| compound | symmetry | functional | result |
|---|---|---|---|
| TiV3O8 | P1 | r2SCAN+U shifted to the HSE06 gap | refractive index for 589 nm light polarised at an angle of 35° to the b-axis 2.40; refractive index n for 589 nm light polarised at 22° to the c axis 2.62; principal refractive index at 589 nm (59° from a) 2.75 |
| Li6NBrCl2 | C2/m, monoclinic | DFT-r2SCAN | cell volume per atom 17.1 Å3/atom |